Calculated properties

When the Cl_N substitutional defect at the (10$\bar{1}$2) twin boundary in WC-type TaN (Γ = 1/0.69 atoms/nm²) is calculated with DFT-PBEsol (remark: not checked against measurements), the E$_{seg}$,min (from a substitutional site in bulk TaN, negative if bound) is -2.36 eV.